Relaxed structures from a DFT study of the gas-phase oxidative addition Rh(EtCp) + SiH2Cl2 → RhH(SiHCl2)(EtCp)

They can include metastable forms and fragments. Learned potentials proposed many of the starting structures.

A free molecule (7 C, 2 Cl, 11 H, 1 Rh and 1 Si atoms, singlet), relaxed in ωB97X-D3(BJ):
22
pbc="F F F"
Rh -0.7 -0.973 -0.577
C 2.188 0.923 0.635
H 2.37 -0.07 0.194
H 3.139 1.477 0.636
H 1.887 0.774 1.684
C 1.123 1.674 -0.16
H 1.438 1.771 -1.211
H 1.029 2.703 0.231
C -0.245 1.046 -0.13
C -1.225 1.119 -1.203
H -1.03 1.503 -2.204
C -2.417 0.54 -0.747
H -3.323 0.386 -1.332
C -2.234 0.161 0.641
H -2.987 -0.31 1.272
C -0.934 0.531 1.036
H -0.5 0.392 2.025
Cl -1.197 -3.463 -0.63
Si 0.631 -2.582 0.075
H 1.746 -3.284 -0.59
Cl 0.899 -3.029 2.067
H 0.342 -1.29 -1.711

An intermediate (7 C, 2 Cl, 11 H, 1 Rh and 1 Si atoms, triplet), relaxed in ωB97X-D3(BJ):
22
pbc="F F F"
Rh 1.697 0.085 -0.118
C -2.108 -1.133 -0.621
H -2.279 -1.957 0.089
H -3.039 -0.988 -1.191
H -1.324 -1.449 -1.326
C -1.713 0.153 0.102
H -1.66 0.993 -0.609
H -2.502 0.426 0.826
C -0.409 0.063 0.849
C 0.265 -1.121 1.269
H -0.051 -2.143 1.063
C 1.412 -0.748 2.035
H 2.119 -1.437 2.499
C 1.484 0.672 2.064
H 2.23 1.271 2.586
C 0.37 1.174 1.312
H 0.123 2.223 1.154
Cl 0.457 2.801 -1.893
Si 1.01 0.81 -2.178
H -0.195 0.203 -2.778
H 1.68 -0.797 -1.467
Cl 2.432 0.901 -3.67
